Compound  Case  Theory  Remark  Core-level Mo 3d5/2 binding energy (from the Fermi level, calibrated to one measured line) [eV]  Core-level Mo 3d5/2 binding-energy shift (relative to the substrate's own line) [eV]  Initial-state part of the Mo 3d5/2 shift (relative to the substrate's own line) [eV]  Final-state (screening) part of the Mo 3d5/2 shift (relative to the substrate's own line) [eV]
bare Mo(110)  surface Mo atom (bonded to 10 Mo, and to N and Ta of the adsorbate; 0.2 Å above the adsorbate-free surface's top heavy atom) beside the adsorbed product of the step Ta(NMe2)5 → Ta(NMe2)4* + NMe2*, coverage 0.89 per nm²  r2SCAN ΔSCF on r2SCAN+rVV10 geometries  its lab check passed, but had no case like this; the product may have lower forms  227.76  -0.14  -0.07  -0.07